Calculated properties

formula & space group & method & result \\
\hline
Sn3TaS4Se4 & P3m1 & rVV10 & cell volume per atom 25.5 Å3/atom \\
Zr2CN & P4mm & vdW-DF-cx & near-Fermi-level density of states (DOS, window half-width ≈ 0.4 eV) 0.263 states/eV per atom \\